compound  symmetry  method  a [angstrom]  unit cell dimension c [angstrom]  ρ [g cm⁻³]  mean nearest-neighbor separation [angstrom]  smallest interatomic separation [angstrom]
SnGeSb2  R3m  PBEsol  4.837  18.43  5.801  2.761  2.706